First-principles data

crystal	space group	system	theory	theoretical E$_{g}$ (direct) [eV]
rhombohedral BaTa$_{2}$As$_{2}$O$_{11}$	R$\bar{3}$m	-	GW (G0W0 from HSE06)	5.246
cubic ZrAuIn	F$\bar{4}$3m	-	evGW0@r2SCAN	1.010
tetragonal Cu$_{2}$CaGeTe$_{4}$	I$\bar{4}$2m	-	DFT-LDA	0.633
tetragonal Rb$_{2}$SeCl$_{4}$IBr	I4mm	+2.4% biaxial strain in the (110) plane	HSE	2.874